DFT results

| compound | symmetry | case | theory | remark | result |
|---|---|---|---|---|---|
| ZrSn2O6 | P-31m | neutral native tin interstitial (Sn_i), 27-atom host supercell, chemical potentials taken from the elemental phases | HSE | doubtful: it includes the strain energy of another functional's geometry | ΔEf 6.26 eV |
| Sr2Mg5In3 | P-4m2 | neutral native strontium interstitial (Sr_i), 30-atom simulation cell | MVS | - | density of states within about 0.4 eV of the Fermi energy 0.345 states/eV per atom |
| Mg2In5Bi | Pbam | neutral Mg vacancy, 32-atom cell, from the pure elements | HSE | doubtful: it includes the strain energy of another functional's geometry | ΔEf 0.32 eV |
| HfNb2CN2 | I4mm | fluorine substitutional on carbon (FC), 1-in-5 replacement | HSE | - | density of states within about 0.4 eV of the Fermi energy 0.268 states/eV per atom |
| ScZrAuZn | P4mm | yttrium substitutional on zirconium (YZr), 1-in-8 replacement | r²SCAN | - | density of states within about 0.4 eV of the Fermi energy 0.783 states/eV per atom |
| Pt5Ag | P4/mmm | (110) facet, 5.9 Å thick film | PET-MAD-S 1.6 (machine-learned potential) | - | γ_surf 1.80 J/m2 |
| PdPtNi2Ge2 | P4mm | - | r²SCAN+SOC | - | density of states within about 0.4 eV of the Fermi energy 0.234 states/eV per atom |
| Ir3PtAl4 | P4/mmm | - | r²SCAN | - | density of states within about 0.2 eV of the Fermi energy 0.178 states/eV per atom |